First-principles data

Q: What does SOGGA give for Cu2SnSeS2 in Cc?
A: The ΔHf is -0.3 eV atom⁻¹.

Q: What does DFT (PBEsol) give for Ca2Ti2S3O3 in Fmm2, No. 42?
A: The ΔHf is -2.4 eV atom⁻¹.

Task: estimate the PET-MAD-S 1.6 (machine-learned potential) result for Ge2MgSSe2 in P-3m1, No. 164.
Answer: ΔHf -0.6 eV atom⁻¹

Task: estimate the r2SCAN+D3(BJ) result for CaPt2ZnSi in P4/nmm, No. 129.
Answer: ΔHf -0.9 eV atom⁻¹

Q: What does SevenNet-0 (machine-learned potential) give for Al2SnGeSb2Te8 in Pm, No. 6 (remark: doubtful: it includes the strain energy of another functional's geometry)?
A: The ΔHf is -0.2 eV atom⁻¹.

Task: estimate the rMS-RPBEl result for Ca3Al2P4 in C2/c, No. 15.
Answer: ΔHf -1.0 eV atom⁻¹

Measurements on NaSb (P21/c) find a formation enthalpy of -15.8 kcal/mol (monoclinic, 298 K).
Task: estimate the revTPSS result for NaSb in P21/c, No. 14 (remark: doubtful: it includes the strain energy of another functional's geometry).
Answer: ΔHf -0.4 eV atom⁻¹

Q: What does mBEEF give for MgBeSi2As4 in I-4, No. 82?
A: The ΔHf is -0.3 eV atom⁻¹.

Task: estimate the TM result for Sc3Ru2Ga in P4/mmm, No. 123.
Answer: ΔHf -0.6 eV atom⁻¹

Task: estimate the r2SCAN+D3(BJ)-ATM result for Ta5RuGe2 in P-4m2, No. 115.
Answer: ΔHf -0.3 eV atom⁻¹

Q: What does DFT-LDA give for VNi5As in P4/mmm, No. 123?
A: The ΔHf is -0.2 eV atom⁻¹.

Q: What does SevenNet-0 (machine-learned potential) give for MgSiAsP in C2 (C2 order)?
A: The ΔHf is -0.4 eV atom⁻¹.

Q: What does PBEsol+D3(BJ) give for SnHg3Se4 in I-42m, No. 121 (remark: doubtful: it includes the strain energy of another functional's geometry)?
A: The ΔHf is -0.1 eV atom⁻¹.

Task: estimate the DFT (PBEsol) result for Ca2MgHgBi4 in I-4m2, No. 119.
Answer: ΔHf -0.5 eV atom⁻¹

Q: What does MS2 give for LiNbIrAl in F-43m, No. 216?
A: The ΔHf is -0.6 eV atom⁻¹.

Task: estimate the DFT (PBEsol) result for PbMn2Cl6 in P-31m, No. 162.
Answer: ΔHf -1.1 eV atom⁻¹